Simulation summary

## CuI, doped with 10^15 cm⁻³ Zn, grown at 225 °C with anion share 0.85 and 10^−3 bar of hydrogen, annealed at 200 °C
VASP (PBEsol with hybrid band edges) results
remark: hydrogen from H2 or its compound with the anion, whichever gives it the lower chemical potential
log₁₀ of the valence-band hole concentration in cm⁻³: 18.88
log10 of the number of compensating elementary charges per cm³: 16.66

## SnS co-doped with 10^19.46 cm⁻³ Na and 10^19.4 cm⁻³ Pb and grown at 350 °C with an anion share of 1
VASP (PBEsol with hybrid band edges) results
log₁₀ of the valence-band hole concentration in cm⁻³: 19.46
acceptor ionization energy: 0.00140 eV
log10 of the number of compensating elementary charges per cm³: 12.44
log10 of the solubility limit in cm⁻³: 19.87
dopant supersaturation: -0.118 eV